First-principles data

## wurtzite-stannite copper cadmium germanium sulfide (Pmn2_1, no. 31), Sb-for-Ge substitution (Sb_Ge)
r2SCAN with HSE06 band edges results
number of unpaired electrons in the +1 charge state: 0.00
number of unpaired electrons in the 0 charge state: 1
number of unpaired electrons in the -1 charge state: 0.00

## Ga5Ba6N (10-11) (R-3c, no. 167), outermost layer a half layer of N, subsurface Ga
r²SCAN results
work function Φ: 2.21 eV

## hafnium dioxide (HfO2) (Pca2_1, no. 29), Sc–Sc defect pair (Sc_Hf–Sc_Hf)
HSE06 results
remark: the host may rearrange around Sc_Hf–Sc_Hf(+1); the host may rearrange around Sc_Hf(+1)
pair binding energy (positive if bound) for (Sc_Hf–Sc_Hf)¹⁺ formed from Sc_Hf⁰ + Sc_Hf¹⁺: 1.07 eV

## ZnCd3Te4 (I-42m, no. 121), missing Te atom (V_Te)
r2SCAN+rVV10 with HSE06 band edges results
(2+/0) charge transition level above the VBM: 0.70 eV
(2+/0) charge transition level below the CBM: 1.01 eV
(0/2-) charge transition level above the VBM: 1.53 eV
(0/2-) charge transition level below the CBM: 0.18 eV

## BeCd3S4 (P-43m, no. 215), missing Cd atom (V_Cd)
r2SCAN with HSE06 band edges results
remark: further charges may be stable
ZPL (e⁻ capture at q = -1): 1.37 eV
lattice relaxation energy for electron capture by the -1 charge state: 0.49 eV
mean phonon energy Eph for capture of an electron by the -1 charge state: 33 meV
HR factor S, lower limit (e⁻ capture, charge state -1): 14.7
classical energy barrier to non-radiative electron capture by the defect in charge state -1: 0.40 eV
peak emission energy Eem for electron capture at charge -1 (if radiative): 0.88 eV

## BaMn2Bi2 (I4/mmm), (101) surface, ending in Bi over Mn, from the bulk band edges
HSE06 results
E_vac − E_CBM: 3.87 eV

## sulvanite-type Cu₃VTe₄ (P4̄3m, No. 215), Sm incorporated on the Cu sublattice, at the allowed chemical potentials that minimize its formation energy
r2SCAN+rVV10 with HSE06 band edges results
defect formation energy of the +2 charge state for EF at the valence band edge: 1.84 eV
defect formation energy of the +1 charge state for EF at the valence band edge: 1.97 eV
defect formation energy of the 0 charge state for EF at the valence band edge: 2.54 eV
defect formation energy of the -1 charge state for EF at the valence band edge: 3.37 eV

## B2CS (I-42d), Al on C's site
HSE06 results
(2+/1+) charge transition level above the VBM: 0.08 eV
(2+/1+) charge transition level below the CBM: 2.14 eV
(1+/0) charge transition level above the VBM: 0.66 eV
donor ionization energy (1+/0): 1.56 eV
acceptor ionization energy (0/1-): 1.28 eV
(0/1-) charge transition level below the CBM: 0.94 eV

## BiSb3O9 (P2_1/m, no. 11), Si-for-Sb substitution (Si_Sb), site 4f at 0.47 0.01 0.7, in equilibrium with the phases into which the crystal would decompose
r2SCAN with HSE06 band edges results
midgap formation energy: 2.24 eV

## palladium dinitrate (Pd(NO3)2) (P2_1/c, no. 14), (100) facet, outermost layer a half layer of O, subsurface O, from the bulk band edges
HSE06 results
valence band maximum below the vacuum level: 8.32 eV

## Zn3P2S8 (P-4n2, no. 118), As-for-S substitution (As_S), site 8i at 0.02 0.75 0.86
r2SCAN with HSE06 band edges results
FWHM at 300 K of the luminescence from electron capture by a centre of charge 0: 0.43 eV

## LiLa4NiO8 (Cmmm), (131) surface, ending in half a plane of O over 2 La, from the bulk band edges
r2SCAN+U results
valence band maximum below the vacuum level: 5.57 eV

## V2Ti2GaSe8 (001) (Imm2, no. 44), outermost layer 2 Se, subsurface 2 Se and 2 V, from the bulk band edges
HSE06 results
valence band maximum below the vacuum level: 6.19 eV

## MgV1.75Al0.25O4 (I41/a), random alloy
r2SCAN+U results
average vanadium–oxygen nearest-neighbour (NN) separation: 2.03 Å
average aluminum–oxygen nearest-neighbour (NN) separation: 1.92 Å

## SrSnP2O8 (C2/c, no. 15), Sn-on-Sr antisite defect (Sn_Sr), in the growth that favours it most
r2SCAN with HSE06 band edges results
remark: further charges may be stable
defect formation energy of the +2 charge state for EF at the valence band edge: -2.49 eV
defect formation energy of the +1 charge state for EF at the valence band edge: -1.04 eV
defect formation energy of the 0 charge state for EF at the valence band edge: 0.47 eV

## UNiSe3 (010) (Pnma, no. 62), outermost layer Ni, subsurface Se
r²SCAN results
work function Φ: 5.33 eV

## VSiF6 (R-3, no. 148), neutral missing vanadium atom (Va_V), V-rich
r2SCAN+U results
E_form: 4.14 eV

## Ga3Ir (100) (P4_2/mnm, no. 136), outermost layer a half layer of Ga, subsurface 2 Ga and Ir, from the bulk band edges
r²SCAN results
E_vac − E_CBM: 4.23 eV

## LaFe4P12 (Im-3), (211) surface, ending in P over LaFe (out of LaFe2) and P
r²SCAN results
work function Φ: 4.16 eV

## Ge3SeS2 (P21/m), N on S's site, site 2e at 0.95 0.25 0.61
HSE06 results
acceptor ionization energy (0/1-): 0.02 eV
(0/1-) charge transition level below the CBM: 0.88 eV

## grossite (monocalcium dialuminate), N-for-O substitution (N_O), site 8f at 0.19 0.44 0.08
r2SCAN with HSE06 band edges results
number of unpaired electrons in the +2 charge state: 1
number of unpaired electrons in the +1 charge state: 0.00
number of unpaired electrons in the 0 charge state: 1
number of unpaired electrons in the -1 charge state: 0.00

## MoxCr1−xSi2 (x = 0.5) (P6_222, no. 180), random mixed crystal
r²SCAN results
mixing energy per atom (ΔE_mix): 22.5 meV per atom
interaction parameter Ω: 0.271 eV per shared site
mass density: 5.76 g/cc
excess volume over the linear Vegard interpolation between end members: 0.6 %

## B2 ZnMn (111), outermost layer Zn, subsurface Mn
r²SCAN results
work function Φ: 4.40 eV

## BiAlNi2Ti2 (I-42d, no. 122), C-for-Bi substitution (C_Bi), in the growth that favours it most
r2SCAN with HSE06 band edges results
remark: further charges may be stable
midgap formation energy: 5.67 eV